DFT results

formula  symmetry  case  theory  remark  result
HfZrO4  I41/a  +3% biaxial strain in the (001) plane  SevenNet-l3i5 (machine-learned potential)  -  E$_{strained}$ − E$_{unstrained}$ 33.48 meV/atom; average in-plane normal stress (+ tensile, − compressive) 14.66 GPa
NaBaCePO$_6$  F$\bar{4}$3m  -  DFT (LDA)  doubtful: it includes the strain energy of another functional's geometry  heat of formation -2.9 eV/atom
TiNi$_4$Al  F$\bar{4}$3m  -  MACE-MPA-0 (machine-learned potential)  without LO-TO splitting  ω$_{max}$(Γ) 374 1/cm
Sn$_3$S$_4$Se$_2$  Cm  -0.75% (001) biaxial strain  PET-OMAD-S+D3(BJ) (machine-learned potential)  -  mean atomic volume 22 A^3/atom
Fe6Co5Ni  Cmmm  +1% biaxial strain in the (001) plane  DFT (r2SCAN)  -  unit-cell edge length a 4.059 Å; lattice parameter b 12.17 Å; length of lattice vector c 5.606 Å; crystal density 8.253 g/cc; average distance from each atom to its closest neighbor 2.458 Å; minimum first-shell distance around Co 2.455 Å
AgGaB$_4$C$_4$  P2/m  -  DFT (PBE)  -  crystal density 4.213 g/cc; average distance from each atom to its closest neighbor 1.688 Å; unit-cell edge length a 4.729 Å; lattice parameter b 2.778 Å; length of lattice vector c 8.215 Å; angle β between the conventional lattice vectors a and c 100.8 degrees
Hf$_4$PtZn  C2/m  -  SevenNet-l3i5 (machine-learned potential)  -  mean atomic volume 20 A^3/atom
TaW$_2$MoSe$_8$  P$\bar{6}$m2  -  DFT (PBE)  -  DOS within ~0.4 eV of E$_F$ 0.200 states/eV per atom